DFT results

the gas-phase reaction WO2(NMe2)2 → WO2H(NMe2) + MeN=CH2 was studied in PBE0-D3(BJ), where its magnitude of the transition state's imaginary frequency equals 254 cm-1, its C-H distance in the transition state (breaking bond) equals 1.777 Å, its W-N distance in the transition state (breaking bond) equals 2.254 Å and its W-H distance in the transition state (forming bond) equals 1.815 Å.
Within PBE0-D3(BJ), the gas-phase reaction Li(iPr-amd) + H2O → Li(OH) + HiPr-amd (iPr-amd: N,N'-diisopropylacetamidinato) is found to have a magnitude of the transition state's imaginary frequency of 137 cm-1, a O-H distance in the transition state (breaking bond) of 1.051 Å, a Li-N distance in the transition state (breaking bond) of 2.349 Å, a N-H distance in the transition state (forming bond) of 1.556 Å and a Li-O distance in the transition state (forming bond) of 1.851 Å.
the gas-phase reaction Se(OiPr)2 → Se(OH)(OiPr) + propene was studied in PBE0-D3(BJ), where its magnitude of the transition state's imaginary frequency equals 1325 cm-1, its C-H distance in the transition state (breaking bond) equals 1.295 Å, its O-C distance in the transition state (breaking bond) equals 2.155 Å and its O-H distance in the transition state (forming bond) equals 1.347 Å.
the gas-phase reaction TiF4 + H2 → TiHF3 + HF was studied in PBE0-D3(BJ), where its magnitude of the transition state's imaginary frequency equals 524 cm-1, its H-H distance in the transition state (breaking bond) equals 1.124 Å, its Ti-F distance in the transition state (breaking bond) equals 2.088 Å, its F-H distance in the transition state (forming bond) equals 1.074 Å and its Ti-H distance in the transition state (forming bond) equals 1.815 Å.
the gas-phase reaction CdMe2 + NH3 → CdMe(NH2) + CH4 was studied in PBE0-D3(BJ) (remark: a structure keeps a stray imaginary mode), where its magnitude of the transition state's imaginary frequency equals 1523 cm-1, its N-H distance in the transition state (breaking bond) equals 1.282 Å, its Cd-C distance in the transition state (breaking bond) equals 2.530 Å, its C-H distance in the transition state (forming bond) equals 1.459 Å and its Cd-N distance in the transition state (forming bond) equals 2.197 Å.
Within PBE0-D3(BJ), the gas-phase reaction BH3 + H2S → BH2(SH) + H2 is found to have a magnitude of the transition state's imaginary frequency of 728 cm-1, a S-H distance in the transition state (breaking bond) of 1.566 Å, a B-H distance in the transition state (breaking bond) of 1.264 Å, a H-H distance in the transition state (forming bond) of 1.174 Å and a B-S distance in the transition state (forming bond) of 2.049 Å.
the gas-phase reaction SiMe2(NMe2)2 + NH3 → SiMe2(NH2)(NMe2) + HNMe2 was studied in PBE0-D3(BJ), where its magnitude of the transition state's imaginary frequency equals 1082 cm-1, its N-H distance in the transition state (breaking bond) equals 1.348 Å, its Si-N distance in the transition state (breaking bond) equals 1.942 Å, its N-H distance in the transition state (forming bond) equals 1.212 Å and its Si-N distance in the transition state (forming bond) equals 2.085 Å.
the gas-phase reaction WF4 + SiH4 → WHF3 + SiH3F was studied in PBE0-D3(BJ), where its magnitude of the transition state's imaginary frequency equals 128 cm-1, its Si-H distance in the transition state (breaking bond) equals 1.726 Å, its W-F distance in the transition state (breaking bond) equals 2.081 Å, its W-H distance in the transition state (forming bond) equals 1.759 Å and its F-Si distance in the transition state (forming bond) equals 1.856 Å.
Within PBE0-D3(BJ), the gas-phase reaction Ti(tBu)Cl3 → TiHCl3 + Me2C=CH2 is found to have a magnitude of the transition state's imaginary frequency of 278 cm-1, a C-H distance in the transition state (breaking bond) of 1.746 Å, a Ti-C distance in the transition state (breaking bond) of 2.571 Å and a Ti-H distance in the transition state (forming bond) of 1.662 Å.
Within PBE0-D3(BJ), the gas-phase reaction GaH2(NEt2) → GaH3 + EtN=CHMe is found to have a magnitude of the transition state's imaginary frequency of 672 cm-1, a C-H distance in the transition state (breaking bond) of 1.699 Å, a Ga-N distance in the transition state (breaking bond) of 2.060 Å and a Ga-H distance in the transition state (forming bond) of 1.690 Å.
the gas-phase reaction GaMe2(tBu) → GaHMe2 + Me2C=CH2 was studied in PBE0-D3(BJ), where its magnitude of the transition state's imaginary frequency equals 834 cm-1, its C-H distance in the transition state (breaking bond) equals 1.638 Å, its Ga-C distance in the transition state (breaking bond) equals 2.176 Å and its Ga-H distance in the transition state (forming bond) equals 1.682 Å.
Within PBE0-D3(BJ), the gas-phase reaction SiCl3(NiPr2) → SiCl3(NHiPr) + propene is found to have a magnitude of the transition state's imaginary frequency of 1647 cm-1, a C-H distance in the transition state (breaking bond) of 1.271 Å, a N-C distance in the transition state (breaking bond) of 2.281 Å and a N-H distance in the transition state (forming bond) of 1.509 Å.